Simulation summary

According to r2SCAN meta-GGA, Mg4Cd2N in I41/amd has a bulk modulus of 64 GPa.
At the r2SCAN meta-GGA level, Mn5In2Si in I4/mmm shows a V/N of 15.9 A^3/atom.
According to r2SCAN meta-GGA, K3SmSb2O6 in P-3m1 has a V/N of 19.3 A^3/atom.
According to r2SCAN meta-GGA, NdRh3Si2 in Imma (remark: 4f moments left out) has a net magnetic moment μ of 0.00 μ_B/atom.
According to r2SCAN meta-GGA, CuAlP2S6 in P21/c has a bulk modulus of 29 GPa.
According to r2SCAN meta-GGA, Fe2CoAl4 in I4/mmm has a largest atomic magnetic moment of 1.87 Bohr magnetons, a magnetisation μ0M of 0.27 T and an unsigned degree of spin polarisation at EF of 5 %.
According to r2SCAN meta-GGA, SrZnAsF in P4/nmm has an E_f of -2.12 eV atom⁻¹.
According to r2SCAN meta-GGA, TcNi in P4/mmm has a V/N of 12.4 A^3/atom.
At the r2SCAN meta-GGA level, La6Co13Bi(0 0 1) in I4/mcm shows a surface energy per unit area of 0.73 J m⁻².
At the r2SCAN+rVV10 level, Zr10Sn7 in P-31m shows a shear elastic modulus of 60 GPa and a Young's modulus (Y) of 154 GPa.
At the r2SCAN meta-GGA level, Sr2CuFeO3S in P4/nmm shows a V/N of 14.8 A^3/atom.
At the r2SCAN meta-GGA level, Sc2GeO5 in C2/c shows a r2SCAN high-frequency relative permittivity of 3.77.